With HSE, we obtain for the point defect K_{i} in alpha-quartz SiO2 (P3_221) (lowest-energy configuration for each charge state) (remark: a doubtful state; depends on the cell's size; not checked against measurements) a pressure coefficient of the transition level's height above the valence band (+1/-1) of 88 meV/GPa and a pressure coefficient of the transition level's depth below the conduction band (+1/-1) of 17 meV/GPa.
With DD-r²SCAN, we obtain for Cu on Al's site in rhombohedral LaAlO3 (R-3c) (in its lowest form at each charge) (remark: rough, as the host's stress is far from linear; not checked against measurements) a pressure coefficient of the transition level's height above the valence band (0/-1) of 32 meV/GPa and a pressure coefficient of the transition level's depth below the conduction band (0/-1) of -41 meV/GPa.
With HSE, we obtain for the point defect Vac_{Hf} in HfO2 (Pca2_1) (lowest-energy configuration for each charge state) (remark: a doubtful state; an unsure charge correction; not checked against measurements) a pressure coefficient of the transition level's height above the valence band (-2/-4) of 17 meV/GPa and a pressure coefficient of the transition level's depth below the conduction band (-2/-4) of -8 meV/GPa.
Calculations on the point defect Nb_{Mg} in MgO (Fm-3m) (lowest-energy configuration for each charge state) with HSE (remark: an unsure charge correction; not checked against measurements) yield a pressure coefficient of the transition level's height above the valence band (+3/+2) of -23 meV/GPa and a pressure coefficient of the transition level's depth below the conduction band (+3/+2) of 87 meV/GPa.
With HSE, we obtain for the Vac_{As}–N_{As} complex in zincblende GaAs (lowest-energy configuration for each charge state) (remark: an unsure charge correction) a pressure coefficient of the transition level's height above the valence band (+3/+1) of -99 meV/GPa and a pressure coefficient of the transition level's depth below the conduction band (+3/+1) of 217 meV/GPa.
Calculations on F on O's site next to a vacancy of La in hexagonal La2O3 (P-3m1) (in its lowest form at each charge) with HSE (remark: an unsure charge correction; one charge would lose its carrier to a band; not checked against measurements) yield a pressure coefficient of the transition level's height above the valence band (-3/-4) of 25 meV/GPa and a pressure coefficient of the transition level's depth below the conduction band (-3/-4) of -20 meV/GPa.